First-principles data

| Crystal | Space group | Case | Method | Remark | Result |
|---|---|---|---|---|---|
| Ba2Mg4AgAuSi2 | Amm2 | - | MS-PBEl | - | atomic volume 25 A^3/atom |
| trigonal Ta$_2$MoSe$_4$Te$_2$ | P3m1, no. 156 | chlorine at the tellurium position (Cl$_{Te}$) (site 2 of 2), sublattice concentration 1/8 | rVV10 | doubtful: the cells may differ in a second way, such as a distortion that only some of them made, so their differences needn't come from the stated change | near-Fermi-level density of states (DOS, window half-width ≈ 0.4 eV) 0.579 states/eV per atom |
| (101)-oriented tetragonal AuCuIn$_4$ surface | P4/mmm, no. 123 | film thickness 3.7 Å | PBEsol | doubtful | electron work function 4.0 eV |
| SnZnS$_2$ | - | copper at the zinc position (Cu$_{Zn}$) in a sheet, sublattice concentration 1/8 | r2SCAN | - | total spin moment per cell 1 μ_B; maximum local spin moment 0.268 μ_B |